DFT results

r²SCAN run on InPdHf2 (P4/mmm, #123), in the unit cell of Hf2CuIn (remark: doubtful) finished: room-temperature resistivity = 37 μΩ cm
LAK run on MgScHf (I4mm) finished: enthalpy of formation = 0.0 eV per atom
HSE06 run on Nb2VIr (Ama2) finished: DOS within ~0.4 eV of E_F = 0.481 states/eV per atom, G_Hill = 125.8 GPa, Young's modulus (Voigt–Reuss–Hill average) = 323.1 GPa, ω_max(Γ) of the simulation cell = 342.0 cm⁻¹, mixing enthalpy with respect to Pm-3n Nb3Ir and Pm-3n V3Ir = 50.22 meV/atom, isotropic Poisson ratio (VRH) = 0.284
HSE06 run on InSH (P-6m2, #187) finished: DOS within ~0.2 eV of E_F = 0.174 states/eV per atom, average v_F = 7.016 10⁵ m/s
PBEsol run on In3Ga2AlP6 (C222) (remark: doubtful) finished: relative permittivity ε_r (electronic contribution, averaged over directions) = 10.54, mean κ_lat (T = 300 K) = 33.25 W/(m·K), average lattice thermal conductivity of the isotopically pure crystal at room temperature = 33.69 W/(m·K), directionally averaged long-wavelength refractive index = 3.247
PBEsol run on SnIn2Ni3 (P6/mmm, #191) finished: C33 = 222.0 GPa, C44 = 50.98 GPa, ħω_p (directional average) = 5.007 eV, ħω_p,ab = 3.660 eV, c-axis Drude plasma frequency = 6.959 eV, directionally averaged resistivity–mean free path product = 11.59 10⁻¹⁶ Ω m²
r²SCAN run on Ga2Au2ScCa (P-3m1, #164), P = 8 GPa finished: unit-cell parameter a = 4.397 angstrom, unit-cell parameter c = 6.579 angstrom, volumetric mass density = 9.321 g cm⁻³, ⟨d_NN⟩ = 2.700 angstrom, shortest bond length from Sc to its first coordination sphere = 2.911 angstrom, distance from scandium to the furthest atom in its first coordination sphere = 2.923 angstrom
LDA run on CuZr2Hf (P4/mmm, #123), (001) biaxial strain, ε = +1.6% finished: minimum optical phonon frequency ω_min at the Γ point (imaginary modes negative) = 93.67 cm⁻¹
PBEsol run on Mg2PAt (I-42d) finished: Debye temperature (elastic) = 171.4 K
PET-OMat-S (machine-learned potential) run on GeHf3C3Sn (Amm2, #38) (remark: doubtful: the cell is unstable against strain in DFT) finished: G_Hill = 27.53 GPa, Young's modulus (Voigt–Reuss–Hill average) = 75.42 GPa, isotropic Poisson ratio (VRH) = 0.370, longitudinal wave speed c_L in a polycrystal = 3.978 km s⁻¹, polycrystalline shear wave velocity = 1.809 km s⁻¹, Debye temperature (elastic) = 228.2 K
PBEsol run on GeSn (Pmna), on the lattice of SiSn finished: DOS within ~0.2 eV of E_F = 0.103 states/eV per atom
r²SCAN run on TiVC (I-42d) finished: enthalpy of formation = -0.7 eV per atom
HSE12s run on Zn2La2Ba (Cmmm, #65), in the unit cell of BaCa2Zn2 finished: DOS within ~0.2 eV of E_F = 1.544 states/eV per atom
HSE06 run on AuLi2As (Cmcm, #63) finished: calculated electronic band gap = 0.0 eV
r²SCAN+D4 run on TeSO4 (Ima2, #46) finished: harmonic mean of the directional hole effective masses = 3.759 m_0
MS2 run on YTeI (P4/nmm, #129) finished: electron effective mass m* = 0.43 m_0
HSE12 run on VLaNaO4 (P4/nmm, #129), uniaxial ε_[001] = -2.25%, ε_⊥ = 0 (remark: not the ground state) finished: calculated electronic band gap = 3.3 eV
HSE06 run on GaGe5 (P-6m2, #187) (remark: doubtful: it includes the strain energy of another functional's geometry) finished: enthalpy of formation = 0.4 eV per atom
MS2 run on HgO (R3m), on the lattice of CdO finished: DOS within ~0.2 eV of E_F = 0.099 states/eV per atom
SCAN+rVV10 run on Sc3LaS4 (Pm-3m, #221), (001) biaxial strain, ε = -1.5% finished: mean atomic volume = 19 Å3/atom
SCAN+rVV10 run on MoTa4C4 (I4/m, #87) finished: calculated electronic band gap = 0.0 eV
MACE-MPA-0 (machine-learned potential) run on GaNi2Pt (P4/mmm, #123) (remark: without LO-TO splitting) finished: ω_max(Γ) = 226 cm⁻¹
PBEsol run on Ti2Ru3 (I4/mmm) finished: bulk resistivity × MFP, basal plane = 8.869 10⁻¹⁶ Ω m², ρ_0λ along c = 15.99 10⁻¹⁶ Ω m², isotropic Poisson ratio (VRH) = 0.307, longitudinal wave speed c_L in a polycrystal = 6.427 km s⁻¹, polycrystalline shear wave velocity = 3.393 km s⁻¹, Debye temperature (elastic) = 467.8 K
optB86b-vdW run on ordered Zn0.75Cd0.25S0.5Se0.5 (Cm, #8) finished: harmonic mean of the directional hole effective masses = 0.307 m_0